Calculated properties

compound  space group  system  method  result
V0.5Cr0.5B2  P6/mmm  random alloy  r2SCAN meta-GGA  mean nearest neighbour distances (V–B) 2.30 Å; mean nearest neighbour distances (Cr–B) 2.30 Å
Ba₄Ga₂O₇  P2₁/c, monoclinic  nitrogen-for-oxygen substitution, 2a site at (0, 0, 0)  r²SCAN with HSE06 band edges  unpaired electrons (charge +3) 2; unpaired electrons (charge +2) 1; unpaired electrons (charge +1) 0.00; unpaired electrons (charge 0) 1; unpaired electrons (charge -1) 0.00